1. Mg on In's site with added H near the interface of amorphous HfO2 on amorphous In2O3, 3.0 Å into the amorphous In2O3 from interface 1: DFT-r2SCAN (remark: one site in one model; includes a wider rearrangement of the stack; not checked against measurements) reaction energy of passivation with H2 as the atomic reservoir, EF at midgap of amorphous In2O3 (negative if exothermic) -2.46 eV
2. silylated SiO2 (α-cristobalite, (101) face) with 2.4 –OSi(CH₃)₃ and 2.4 residual OH per nm², F atom (bonded to Si of the surface) of reacted XeF2 (split into Xe (with no bond to the surface), F (on Si) and CH3F (with CH3 from the slab, with no bond to the surface)), at a coverage of 0.61/nm²: HSE06 ΔSCF on r2SCAN+rVV10 geometries (remark: its lab check passed, but had no case like this; one of several forms of this termination; other products may be lower) F 1s core-level binding energy (CLBE, from the surface's pre-adsorption vacuum level, aligned to one measured peak) 691.16 eV
3. 2H-MoSe2 (P63/mmc) with 6.25% of the Se atoms replaced by As (2.0×10²¹ cm⁻³), periodically doped bulk layered solid, neutral dopants, cell held at the pristine r2SCAN+rVV10 size and shape, no spin-orbit interaction: TASK on r2SCAN+rVV10 geometries (remark: the same calculation in HSE06 missed its lab check) m_opt,c of the pristine host under rigid-band hole doping to the same carrier concentration 1.59 m₀, conductivity effective mass perpendicular to c for the undoped host with rigid bands at the same hole concentration 0.857 m₀
4. La3PbC in Pm-3m, r2SCAN structure: r2SCAN+SOC + Boltzmann transport with a constant relaxation time (remark: the same calculation in r2SCAN missed its lab check on Hall coefficients for a constant mean free path) low-field Hall coefficient R0 at T = 295 K -6.74 ×10⁻¹⁰ m³/C